First-principles data

KAlTe2 (P42/m), -3% biaxial strain in the (001) plane; mBJ; hole mass (harmonic mean over directions) 1.062 m_e
ScBiTe3 (P-1); r2SCAN meta-GGA; hole mass (harmonic mean over directions) 0.388 m_e
SrTaNO₂ (Pmc2₁, #26), -1% uniaxial deformation along [010]; r2SCAN meta-GGA (remark: doubtful); hole mass (harmonic mean over directions) 0.729 m_e
C₁₉Cr₂Fe₃O₁₉Sb₂ (P1̄, #2), [010] axis strained by -3%, remaining dimensions unchanged; DFT-LDA (remark: doubtful); hole mass (harmonic mean over directions) 3.889 m_e